Simulation summary

crystal	symmetry	case	method	remark	result
tetragonal PdAl2Se4	I-42m, tetragonal	-	PET-OMAD-S (machine-learned potential)	-	lowest optical phonon frequency at Γ (imaginary shown as negative) 62.40 1/cm
Zr2N2Te	P63/mmc	-1% biaxial strain in the (0001) plane	MS-PBEl	-	density of electronic states g(E) within roughly 0.2 eV on either side of the Fermi level 0.108 states/eV per atom; E_strained − E_unstrained 2.954 meV/atom; mean in-plane stress (negative in compression) -2.933 GPa
rhombohedral NiZrF6	R-3m, rhombohedral	on the lattice of PdZrF6	SevenNet-0 (machine-learned potential)	doubtful: it relaxed to a cell whose proportions differ from the given one's by over 8%	lowest optical phonon frequency at Γ (imaginary shown as negative) -93.92 1/cm
rhombohedral BeCdZn2S4	R3m, rhombohedral	-	MS-PBEl	-	V/N 20.0 Å³ per atom
tetragonal MgAg2SnSe4	I-42m, tetragonal	+0.5% biaxial strain in the (100) plane	PBEsol	-	lowest optical phonon frequency at Γ (imaginary shown as negative) 30.35 1/cm
orthorhombic ordered TaZr0.5Ti0.5N2	Cmmm, orthorhombic	-	vdW-DF-C09	-	calculated energy gap 0.00 eV
WC-type HfS	-	-	rev-vdW-DF2	-	density of electronic states g(E) within roughly 0.4 eV on either side of the Fermi level 0.106 states/eV per atom
orthorhombic In2GaAl3Sb6	C222, orthorhombic	-	evGW@r²SCAN	-	calculated lowest direct band-gap energy E_dir 1.425 eV
orthorhombic ZnV2O6	Amm2, orthorhombic	-1% biaxial strain in the (001) plane	WC	-	E_strained − E_unstrained 1.397 meV/atom; mean in-plane stress (negative in compression) -1.540 GPa
orthorhombic Zn3S2Se	Pmn21, orthorhombic	-	LDA	-	V/N 19.7 Å³ per atom
tetragonal ZrTaIr6	P4/mmm, tetragonal	-	r²SCAN	-	formation enthalpy -0.79 eV per atom
monoclinic Cu2CdGeSSe3	Cm, monoclinic	at 1 GPa	r²SCAN	-	V/N 21.9 Å³ per atom
cubic ordered Hf0.5Zr0.5Co2	F-43m, cubic	-	r²SCAN	-	formation enthalpy -0.17 eV per atom
trigonal Pb3Sn3S4Se2	P3m1, trigonal	-	r²SCAN	-	cell length a 4.208 angstrom; c-axis length 20.86 angstrom; volumetric mass density 6.561 g/cm3; mean nearest-neighbour distance 2.897 angstrom; distance from lead to the closest atom in its first coordination shell 2.894 angstrom; maximum first-shell bond length around lead 3.104 angstrom
trigonal ordered AlAs0.5Sb0.5	P3m1, trigonal	+0.5% biaxial strain in the (0001) plane	PBEsol	-	E_strained − E_unstrained 0.523 meV/atom; mean in-plane stress (negative in compression) 0.659 GPa
1T-VTe2	-	+6.75% shear strain between [1-100] and [11-20]	r²SCAN	-	density of electronic states g(E) within roughly 0.2 eV on either side of the Fermi level 0.484 states/eV per atom; ⟨vF⟩ 3.299 10⁵ m/s; spin polarization around the Fermi energy 56.95 %; largest atomic spin magnetic moment 1.633 Bohr magnetons